Calculations on an In atom (with a share of the trapped electrons; neighbours O at 2.13, 2.23 and 2.30 Å; nearest metal Zn at 2.82 Å; 4.48 Å from the defect) at interstitial H (charge -1; as a hydroxyl; nearest metals Zn at 2.3 Å, Zn at 2.4 Å, Ga at 3.0 Å, In at 3.0 Å and Zn at 3.0 Å) in InGaZnO₄ (amorphous, low density, 5.53 g/cm³) with DFT (r2SCAN) (remark: a learned potential made the glass; metals trap two of the electrons, and in HSE06 such forms are almost never as stable as charge +1; includes a lasting rearrangement of the glass) yield a gain of s electrons in the atom's sphere (relative to the same atom without the defect) of 0.22.